First-principles data

compound  symmetry  case  theory  remark  result
Ti2FeKO6  Immm  -  DFT (r2SCAN)  -  V/N 13 Å3/atom
CrScF5  C2/c  -  r2SCAN+U  the magnetic order is undecided  total magnetic moment per atom 0.6 μB/atom
WCs2O4  C2  -  r2SCAN+rVV10  -  ρ 5.34 g/cc; energy of cohesion 5.44 eV atom⁻¹
TiBe2La2O7  P-42_1m  compare: mixture  LDA against the same mixture  -  energy above the competing phase assemblage in the local-density approximation 37 meV atom⁻¹
Li7Ir  Fm-3m  -  DFT (r2SCAN)  -  total magnetic moment per atom 0.0 μB/atom
Ir3OsTm2B4  C2  -  DFT-PBE  -  ρ 13.08 g/cc; decomposition energy (negative if stable) 11 meV atom⁻¹; density of states at the Fermi level 0.41 per eV per atom
MnNaSi  P4/nmm  -  DFT (r2SCAN)  -  ρ 2.92 g/cc; energy of cohesion 3.08 eV atom⁻¹; density of states at the Fermi level 0.365 per eV per atom
FeLi2O3  P2_1/c  double counting: following, kelvin: 600  PBEsol+DMFT at 600 K, paramagnetic  -  calculated energy gap of the paramagnetic state from dynamical mean-field theory 0.6 eV; max. long-lived local moment mz (DMFT, PM phase) 3.8 μ_B; largest unscreened (instantaneous) local moment along one axis within DMFT 3.94 μ_B
V4CsSb12  Im-3  -  DFT (r2SCAN)  -  maximum local magnetic moment 2.25 μ_B; magnetisation μ0M 0.00 T; absolute spin polarisation at the Fermi level 0.0 %; energy gain of the FM state over the most stable alternative spin configuration -5 meV per magnetic atom
Sr2SbI  R3m  -  r2SCAN+rVV10  -  ρ 4.38 g/cc; decomposition energy (negative if stable) 70 meV atom⁻¹; energy of cohesion 3.55 eV atom⁻¹
Ba3Ra2Br10  Amm2  -  r2SCAN+rVV10  -  total magnetic moment per atom 0.0 μB/atom
LiNbF6  R-3  -  DFT (r2SCAN)  -  V/N 13 Å3/atom
CuTiCl6  P-1  -  r2SCAN+U+rVV10  -  formation energy -1.3 eV atom⁻¹
NiSeS  Pc  -  r2SCAN+rVV10  -  total magnetic moment per atom 0.0 μB/atom
BiPd6Gd  Fm-3m  -  DFT (r2SCAN)  -  ρ 12.08 g/cc; decomposition energy (negative if stable) 25 meV atom⁻¹; energy of cohesion 4.38 eV atom⁻¹; density of states at the Fermi level 0.35 per eV per atom
PtOsTi2  I4/mmm  -  DFT-PBE  -  formation energy -0.7 eV atom⁻¹